compound & space group & theory & remark & mixing enthalpy with respect to Cm In5P2As2Sb and Cm In5P2N2Sb [meV per atom] \\
\hline
In5P2AsNSb & Cm & hybrid DFT (HSE06) & doubtful: it includes the strain energy of another functional's geometry & 16.47 \\